[PBEsol + Landauer transport] Σ25 (534)[11-2] symmetric tilt grain boundary in rock-salt TiN (remark: the same calculation in r2SCAN missed its lab check on pure metals' clean boundaries): specific resistance = 1.05 fΩ m², mean electron reflection probability = 57.9 %, Landauer conductance per area = 0.5497 ×10¹⁵ S/m²
[r2SCAN+rVV10] amorphous SiO2 with an areal OH density of 4.1 groups/nm², reaction O-H* + O-Co(C5H5)* → (O)2Co* + CpH (later ligand exchange; following O-H* + CoCp2 → O-Co(C5H5)* + CpH; the grafted Co is bonded to one O and one OH of the surface), 1.45 nm² cell (remark: one patch of a glass that a learned potential made): zero-point correction to the activation barrier = -0.15 eV, zero-point correction to the reaction energy (to the separated products) = -0.06 eV
[HSE06 on r2SCAN+rVV10 geometries] Lu-doped wurtzite Al0.67Sc0.33N with Lu on 4.17% of cation sites, stress-free, one quasi-random Al30Sc16Lu2N48 cell, uniform polarization reversal through the layered hexagonal structure: calculated band gap (at the transition state) = 2.66 eV
[LC-ωPBE-D3(BJ)/SMD//B3LYP-D4] aqueous cleavage of the Si-O bond of Si(OH)2-O in the ring Si(OH)2O(SiH2O)4 (a cluster model of SiO2) by HF2⁻, 3 further explicit waters, etchant at 1 mol/L, associative path (remark: this method missed its lab check): Gibbs energy barrier at 25 °C (largest rise from the reactants or any minimum reached first) = 53.2 kJ/mol, log10 of the Eyring rate per bond in s⁻¹ (25 °C, 1 mol/L of etchant) = 3.5
[HSE] β-silicon nitride (space group P63/m, hexagonal), osmium at the silicon position, net spin 1 μB at charge -1 and 0 μB at charge -2, in a metastable form at charge -1 (remark: one charge is never the lowest (negative U); the spin is unsure; such energies were too low in their lab check): vertical emission energy if radiative (electron capture at charge -1) = 2.95 eV, vertical photoionization energy (electron release from charge -2) = 4.52 eV, vertical emission energy if radiative (hole capture at charge -2) = 1.24 eV, vertical photoionization energy (hole release from charge -1) = 2.82 eV
[ωB97M-V//ωB97X-D3(BJ)] the gas-phase dissociative ionization e⁻ + PtBr2(CO) → PtBr(CO)⁺ + Br + 2 e⁻ (remark: not checked against measurements): thermochemical threshold energy at 0 K = 11.60 eV
[LAK on r2SCAN geometries] non-crystalline InGaZnO4, O atom (bonded to 3 In and 1 Ga; 3.82 Å from the defect) at interstitial H (charge +1; as a hydroxyl; nearest metals Zn at 2.2 Å, Ga at 2.3 Å, In at 2.4 Å, In at 2.6 Å and Zn at 2.7 Å) (remark: such values missed their lab check; a learned potential made the glass; the sign means little, as η is near 1): quadrupole coupling C_Q of ¹⁷O = 1.07 MHz
[HSE06-D3(BJ)//r2SCAN+rVV10] MgF2(110), ligand transfer F* + SiCl2(CH3)2 → Cl* + SiFCl(CH3)2, which hands Cl to a top Mg atom (originally bonded to 5 F), 1.58 nm² cell (remark: not checked against measurements; the ligand ends on another atom): reaction energy (from the separated reactants to the separated products) = -0.15 eV, desorption energy of the gaseous product = 0.85 eV
[r2SCAN+rVV10] gaseous bis(1-dimethylamino-2-methyl-2-propoxo)tin (Sn(dmamp)2), C atom (bonded to 2 H, N and C; one of 2 alike), isolated molecule: shortest bond length C-H = 1.09 Å, longest bond length C-H = 1.10 Å, bond length C-N = 1.47 Å, bond length C-C = 1.55 Å
[r2SCAN + transition-state theory with a kT/h prefactor] a Si dangling bond (backed by three Si) near the interface of HfO2/SiO2 on Si(001), 0.4 Å into the Si from interface 1, the upper (001) face of Si against SiO2, total charge 0, reaction: Si-H → bare Si + H in a nearby bond (remark: one path at one site in one model; the same calculation in HSE06 missed its lab check): log10 of the zero-point-corrected forward rate per second (at 125 °C) = -17.0, log10 of the zero-point-corrected forward rate per second (at 400 °C) = -4.5
[r2SCAN with HSE06 band edges] cubic aluminum arsenide, strontium at the aluminum position, in the growth that favours it most, with chemical potentials relative to the elements of -2.57 eV for Sr and -1.15 eV for Al (remark: not converged with the cell's size; not checked against measurements): formation energy with Fermi level at valence band top (charge +1) = 2.49 eV, formation energy with Fermi level at valence band top (charge -1) = 3.78 eV, formation energy with Fermi level in mid gap = 2.73 eV
[r2SCAN+rVV10] Me2AlCl on bare Pd(111), coverage 0.95 per nm², intact (remark: this method missed its lab check; partly dissociated, with a bond stretched by over 18%): adsorption energy (against half a free [AlMe2Cl]2 molecule) = -1.54 eV
[HSE] N on O's site with added F near the interface of amorphous SiO2 on amorphous InGaZnO4 (model 2), 3.5 Å into the amorphous InGaZnO4 from interface 1 (remark: one site in one model; includes a wider rearrangement of the stack; an unsure charge correction; not checked against measurements): passivation reaction energy (negative if exothermic) exchanging atoms with F2 molecules (Fermi level at mid-gap of amorphous InGaZnO4) = -5.88 eV, passivation reaction energy (negative if exothermic) from HF, releasing 1/2 H2 (Fermi level at mid-gap of amorphous InGaZnO4) = -2.98 eV
[LAK on r2SCAN geometries] amorphous Ga2O3, 108 O atoms, defect-free, quenched sample 4 (remark: such values missed their lab check; a learned potential made the glass): mean size of the quadrupole coupling C_Q of ¹⁷O (over all) = 4.88 MHz, mean size of the quadrupole coupling C_Q of ¹⁷O (over the 97 bonded to 3 metals) = 5.11 MHz, mean size of the quadrupole coupling C_Q of ¹⁷O (over the 9 bonded to 4 metals) = 2.48 MHz
[r2SCAN-D4//ωB97X-D3(BJ)] the gas-phase dissociative ionization e⁻ + HF → F + H⁺ + 2 e⁻ (remark: not checked against measurements): thermochemical threshold energy at 0 K = 19.29 eV
[r²SCAN] Al at the Σ11 symmetric tilt grain boundary of bcc Mo with boundary plane (113) and tilt axis [1-10], substituting for Mo 1.1 Å from the boundary plane, one solute atom per 0.99 nm² (remark: this method missed its lab check): segregation energy from a substitutional site in bulk Mo (negative if bound) = -0.09 eV
[r2SCAN molecular dynamics] hydrogen-terminated Si0.5Ge0.5 (100) in the 2×1 reconstruction with singly capped dimer atoms, recoil ejection of H from the surface, kick along the outward normal to the H atom, which has 1 H-Ge bond to the surface and is outermost, 1.22 nm² cell at 0 K (remark: not checked against measurements): threshold recoil energy = 3.24 eV, ratio of the threshold recoil energy to the frozen-atom removal energy = 1.02
[ωB97M-V//ωB97X-D3(BJ)] gaseous IrF2Cl2, name: dichlorodifluoroiridium (remark: not checked against measurements): vertical electron affinity = 4.44 eV, adiabatic electron affinity = 4.64 eV, anion vertical detachment energy = 4.84 eV
[ωB97X-D3(BJ)] gas-phase conversion of ZrCl4 to Zr(HCOO)Cl3 via protonolysis by HCOOH with release of HCl: reaction entropy at 298 K and 1 bar = -7.8 J/(mol K), zero-point contribution to the reaction enthalpy = -11.8 kJ/mol
[BEEF-vdW on rescaled rev-vdW-DF2 geometries] substitutional F at the Ti site 5.1 Å below the Si/Ti-terminated TiSi(210) surface, axes b < c < a, F relaxes off the site (remark: the same calculation in rev-vdW-DF2 missed its lab check on pure metals): substitution energy (F taken from gaseous HF minus ½ H2, Ti returned to solid Ti) = 4.12 eV
[rev-vdW-DF2] substitutional W at the Ni site 5.0 Å below the Ni/Si-terminated NiSi(010) surface, axes b < a < c (remark: this method missed its lab check on pure metals): substitution energy (W taken from solid W, Ni returned to ferromagnetic solid Ni) = 2.19 eV
[r2SCAN on r2SCAN+rVV10 geometries] amorphous HfO2 surface with OH at an areal density of 6.7 nm⁻², Cl atom (bonded to Mo, and to Hf of the surface; accepting an H bond from O) of intact adsorbed MoOCl4, coverage 0.84 per nm² (remark: one small patch, and a learned potential made the glass; at best metastable, as a reacted form is lower; a bond of the surface opens): Bader charge of Cl (ground state) = -0.63 e, Bader charge of Cl (with the core hole, counting its charge) = 0.02 e, adsorbate's gain of Bader electrons with the core hole (which overstates the charge transfer) = 0.16
[r²SCAN] hexagonal Os (osmium) (space group P63/mmc, hexagonal), freestanding [10-10]-oriented nanowire, 0.95 nm in diameter,, 24 atoms per repeat, 300 K, current along the wire (remark: not checked against measurements; magnetic here, unlike the bulk, perhaps spuriously; functionals differ widely on its moments): ballistic conductance = 4.95 G₀, ballistic conductance per cross-sectional area = 0.540 ×10¹⁵ S/m², ratio to the bulk's ballistic conductance per area = 0.481, ratio to the bulk's conductivity (at the same constant relaxation time) = 0.207, share of the ballistic conductance in the majority spin channel = 58 %
[HSE06-D3(BJ)//r2SCAN+rVV10] ZnF2 in its bulk form (space group P42/mnm), etch reaction ZnF2(s) + H(Me2amd)(g) → ZnF(Me2amd)(g) + HF(g) (Me2amd = N,N'-dimethylacetamidinate) (remark: only r2SCAN+rVV10 has a lab check's verdict): overall reaction energy per atom removed = 2.39 eV
[rev-vdW-DF2//r2SCAN+rVV10] hydrogen-passivated silicon (001) 2×1 surface having SB steps with rebonded edge atoms, reaction SnH4(g) + H* → SnH3* + H2(g) (exchange with a surface group; the two bonds swap partners) at a surface Si atom that is rebonded to a step, 4.73 nm² cell (remark: not checked against measurements): adsorption energy before reaction (negative if bound) = -0.25 eV, reaction energy (from the separated reactants to the separated products) = -0.50 eV, reaction energy (from the separated reactants to the adsorbed products, before desorption) = -0.53 eV, desorption energy of the gaseous product = 0.03 eV
[r2SCAN ΔSCF on r2SCAN+rVV10 geometries] bare C54-TiSi2(001), N atom (bonded to H and 2 C, and to Ti of the surface) of intact adsorbed pyrrole, coverage 0.64 per nm² (remark: not checked against measurements; the thin slab distorts; the surface is metastable, as it has a lower form): core-level N 1s binding-energy shift (relative to N bonded to H and 2 C in gaseous pyrrole, after adding the adsorbate-free surface's work function) = -2.24 eV, initial-state part of the N 1s shift (relative to N bonded to H and 2 C in gaseous pyrrole, after adding the adsorbate-free surface's work function) = 0.42 eV, final-state (screening) part of the N 1s shift (relative to N bonded to H and 2 C in gaseous pyrrole, after adding the adsorbate-free surface's work function) = -2.66 eV
[optB88-vdW//rev-vdW-DF2] CH3NH* dissociation to CH3N* + H* at the (110) surface of tungsten (remark: the same calculation in rev-vdW-DF2 missed its lab check): activation barrier from the adsorbed reactant = 0.49 eV
[scalar-relativistic CCSD(T)] an isolated pair of neutral Ag and Os atoms, lowest electronic state found, relative to the separate atoms (remark: not checked against measurements; lacks spin-orbit coupling, which matters here): interaction energy (1.8 Å apart) = 7.606 eV, interaction energy (2 Å apart) = 2.232 eV, interaction energy (2.2 Å apart) = -0.085 eV, interaction energy (2.4 Å apart) = -0.912 eV
[HSE06 on r2SCAN geometries] amorphous In-Zn oxide (In:Zn = 5:1), In atom (bonded to 6 O; 3.04 Å from the defect) at interstitial H (charge -1; as a hydroxyl; nearest metals In at 2.7 Å, In at 2.8 Å, In at 2.8 Å, In at 2.8 Å and In at 2.9 Å) (remark: such values missed their lab check, which had only other elements; a learned potential made the glass; metals trap two of the electrons, and in HSE06 such forms are almost never as stable as charge +1; includes a lasting rearrangement of the glass): quadrupole coupling C_Q of ¹¹⁵In = -137 MHz
[r2SCAN with semicore states] amorphous InGaZnO_x (In/Ga/Zn molar ratio 2/2/1), O atom (bonded to 2 In and 1 Ga at 1.83 to 2.12 Å), defect-free, quenched sample 4 (remark: such values missed their lab check; a learned potential made the glass): quadrupole coupling C_Q of ¹⁷O = 6.03 MHz
[scalar-relativistic r2SCAN] neutral Cs atom interacting with a neutral Pb atom in vacuum, lowest electronic state found, spin-unrestricted: net number of unpaired spins (1 Å apart) = 1, net number of unpaired spins (1.1 Å apart) = 1, net number of unpaired spins (1.2 Å apart) = 1, net number of unpaired spins (1.3 Å apart) = 1, net number of unpaired spins (1.4 Å apart) = 1, net number of unpaired spins (1.5 Å apart) = 1
[r²SCAN] polar orthorhombic (Pca21) HfO2 with La on 6.25% of the cation sites, Ce on 3.12% of the cation sites and compensating vacancies on 1.56% of the O sites, stress-free, one quasi-random Hf29La2CeO63 cell, uniform polarization reversal with oxygen crossing the cation planes, through Pbcm (remark: the same calculation in r2SCAN+rVV10 missed its lab check; real films switch at far lower fields): intrinsic coercive field from the path's steepest slope (forward) = 17.6 MV/cm, intrinsic coercive field from the path's steepest slope (backward) = 17.6 MV/cm